DFT results

| Formula | Symmetry | Case | Functional | Remark | in-plane migration barrier, (001) plane [eV] | Upper bound on the 3D migration barrier [eV] | Highest saddle-point energy for solute jumps, relative to the most stable solute–vacancy pair [eV] |
|---|---|---|---|---|---|---|---|
| Al3Ni2 | P-3m1, No. 164 | calcium diffusion by exchange with a vacancy, on the Ni sublattice, in a pair with one Ni vacancy | PBEsol on r2SCAN geometries | not checked against measurements; an upper bound; activation energies built on it missed their lab check | 3.32 | 3.59 | 2.77 |